Simulation summary

Task: estimate the r2SCAN + T-matrix and Boltzmann transport result for La on Si's site in 3C-SiC [F-43m] (neutral, 1 unpaired electron) (remark: this method missed its lab check; leaves out scattering by the defect's spin or reorientation; may not be converged in the phonon mesh).
Answer: threshold defect concentration (10% decrease in lattice thermal conductivity κ_lat, 300 K) 1.9e+18 per cm³ and threshold defect concentration (50% decrease in lattice thermal conductivity κ_lat, 300 K) 3.2e+19 per cm³